Computed values

r²SCAN gives C at the Σ17 (410)[001] symmetric tilt grain boundary in fcc Cu (interstitial segregant, 3.79 atoms/nm² of boundary) a shortest C-Cu contact of 1.84 angstrom, a Bader partial charge on the C solute of -1.08 e and a change in grain boundary normal expansion with respect to the clean boundary of 0.14 angstrom.